Task: estimate the PBEsol ΔSCF on r2SCAN geometries result for Ga on Zn's site next to Mg on Zn's site in InGaZnO4 (P2/m) (Ga and Zn ordered in rows, charge +1, atom: Ga with 5 O at 1.86 to 2.25 Å, part of the defect) (remark: such values missed their lab check, which had only other elements).
Answer: Ga 2p core-level shift (CLS) referenced to the ideal bulk crystal 0.59 eV